Simulation summary

Formula	Symmetry	Case	Method	Remark	Result
marcasite-type ruthenium dinitride	-	-	GGA-PBEsol	-	near-Fermi-level density of states (DOS, window half-width ≈ 0.2 eV) 0.379 states/eV per atom
Ag2Sn	#139	(100)-oriented surface, t_film = 5.5 Å	GGA-PBEsol	-	near-Fermi-level density of states (DOS, window half-width ≈ 0.2 eV) 0.308 states/eV per atom
Zr4Sn2CN	#164	(11-20)-oriented surface, t_film = 5.0 Å	DFT-LDA	-	near-Fermi-level density of states (DOS, window half-width ≈ 0.2 eV) 0.711 states/eV per atom
Sc6Sb5Te	C2/m	(010) surface, 12.3 Å film	r²SCAN	-	near-Fermi-level density of states (DOS, window half-width ≈ 0.2 eV) 0.412 states/eV per atom
Ag2ZnF5	#63	(001)-oriented surface, t_film = 5.3 Å	r²SCAN	-	near-Fermi-level density of states (DOS, window half-width ≈ 0.2 eV) 0.635 states/eV per atom
TiTa2	#139	-	HSE	-	near-Fermi-level density of states (DOS, window half-width ≈ 0.2 eV) 1.473 states/eV per atom; mean carrier speed at the Fermi energy 3.861 10⁵ m/s
Mn2Fe5	P-1	(001) surface, 12.3 Å film	r²SCAN	-	near-Fermi-level density of states (DOS, window half-width ≈ 0.2 eV) 0.730 states/eV per atom; maximum site-projected spin moment 4.092 Bohr magnetons
Mg4Rh2Ag3	P-3m1	-	GGA-PBEsol	-	near-Fermi-level density of states (DOS, window half-width ≈ 0.2 eV) 0.315 states/eV per atom; VRH shear modulus G 39.62 GPa; VRH-averaged elastic modulus E 105.0 GPa; elastic stiffness c11 176.1 GPa; elastic stiffness c12 72.56 GPa; elastic stiffness c13 55.90 GPa
Hf2MoRu	#123	(110)-oriented surface, t_film = 9.1 Å	r²SCAN	-	near-Fermi-level density of states (DOS, window half-width ≈ 0.2 eV) 1.123 states/eV per atom
VRuGa	#107	(100)-oriented surface, t_film = 10.5 Å	r²SCAN+SOC	-	near-Fermi-level density of states (DOS, window half-width ≈ 0.2 eV) 0.638 states/eV per atom
Ca3Mg4	#139	-	WC	doubtful	near-Fermi-level density of states (DOS, window half-width ≈ 0.2 eV) 0.602 states/eV per atom
MgTiCuIn	#99	-	GGA-PBEsol	-	near-Fermi-level density of states (DOS, window half-width ≈ 0.2 eV) 0.782 states/eV per atom; mean carrier speed at the Fermi energy 2.692 10⁵ m/s; VRH shear modulus G 42.39 GPa; VRH-averaged elastic modulus E 108.5 GPa; elastic stiffness c11 127.3 GPa; elastic stiffness c12 59.72 GPa
dirubidium tetrachlorochromate	#139	(001)-oriented surface, t_film = 7.9 Å	GGA-PBEsol	-	near-Fermi-level density of states (DOS, window half-width ≈ 0.2 eV) 0.117 states/eV per atom; spin polarisation near the Fermi level 100 %; maximum site-projected spin moment 3.523 Bohr magnetons
VMo2B2	#127	(101)-oriented surface, t_film = 9.6 Å	DFT-LDA	-	near-Fermi-level density of states (DOS, window half-width ≈ 0.2 eV) 0.567 states/eV per atom
Sr5CaZn4	#123	-	DFT-LDA	-	near-Fermi-level density of states (DOS, window half-width ≈ 0.2 eV) 0.673 states/eV per atom
Ti4RuAlN2	#187	(11-20)-oriented surface, t_film = 7.3 Å	HSE	-	near-Fermi-level density of states (DOS, window half-width ≈ 0.2 eV) 0.437 states/eV per atom
Ba2Mg3Pt2	#12	(110)-oriented surface, t_film = 8.0 Å	r²SCAN	-	near-Fermi-level density of states (DOS, window half-width ≈ 0.2 eV) 0.452 states/eV per atom
Sc5AuAl4	#123	(110)-oriented surface, t_film = 9.5 Å	HSE	-	near-Fermi-level density of states (DOS, window half-width ≈ 0.2 eV) 0.483 states/eV per atom
LaRhNiAl2	#129	-	BEEF-vdW	-	near-Fermi-level density of states (DOS, window half-width ≈ 0.2 eV) 0.645 states/eV per atom
Pt5Cu	Cmmm	(010) surface, 17.4 Å film	BEEF-vdW	-	near-Fermi-level density of states (DOS, window half-width ≈ 0.2 eV) 1.180 states/eV per atom
BaIr2PdGa4	#166	-	HSE	-	near-Fermi-level density of states (DOS, window half-width ≈ 0.2 eV) 0.294 states/eV per atom
InTeS2	R-3m	(10-10) surface, 6.5 Å film	HSE	doubtful	near-Fermi-level density of states (DOS, window half-width ≈ 0.2 eV) 0.244 states/eV per atom
MgHfSb	P4/nmm	(001) surface, 7.3 Å film	r²SCAN	doubtful	near-Fermi-level density of states (DOS, window half-width ≈ 0.2 eV) 0.339 states/eV per atom
RhNi3	#194	(0001)-oriented surface, t_film = 4.1 Å	GGA-PBEsol	-	near-Fermi-level density of states (DOS, window half-width ≈ 0.2 eV) 1.623 states/eV per atom; spin polarisation near the Fermi level -62.58 %; maximum site-projected spin moment 0.914 Bohr magnetons
PdAu2Zn2	#166	-	r²SCAN	-	near-Fermi-level density of states (DOS, window half-width ≈ 0.2 eV) 0.213 states/eV per atom
TiNbC2	P4/mmm	-	r²SCAN	-	near-Fermi-level density of states (DOS, window half-width ≈ 0.2 eV) 0.306 states/eV per atom; mean carrier speed at the Fermi energy 6.748 10⁵ m/s
MnNi3Ga	C2/c	(001) surface, 8.2 Å film	HSE	-	near-Fermi-level density of states (DOS, window half-width ≈ 0.2 eV) 0.321 states/eV per atom; spin polarisation near the Fermi level -12.79 %; maximum site-projected spin moment 4.167 Bohr magnetons
nickel monosilicide	-	(001) thin film, about 8 Å thick, with titanium in place of the outermost nickel	vdW-DF-cx	-	near-Fermi-level density of states (DOS, window half-width ≈ 0.2 eV) 0.698 states/eV per atom
Ca4Sb2N	#139	(100)-oriented surface, t_film = 7.1 Å	GGA-PBEsol	-	near-Fermi-level density of states (DOS, window half-width ≈ 0.2 eV) 0.674 states/eV per atom
LaScTiIr2	#119	(100)-oriented surface, t_film = 6.4 Å	HSE	-	near-Fermi-level density of states (DOS, window half-width ≈ 0.2 eV) 0.491 states/eV per atom
MnIr4	I4/m	(110) surface, 8.5 Å film	HISS	not the ground state	near-Fermi-level density of states (DOS, window half-width ≈ 0.2 eV) 0.376 states/eV per atom; spin polarisation near the Fermi level -0.29 %; maximum site-projected spin moment 4.220 Bohr magnetons
HfZrAuAg	#99	-	r²SCAN+SOC	-	near-Fermi-level density of states (DOS, window half-width ≈ 0.2 eV) 0.507 states/eV per atom; mean carrier speed at the Fermi energy 4.608 10⁵ m/s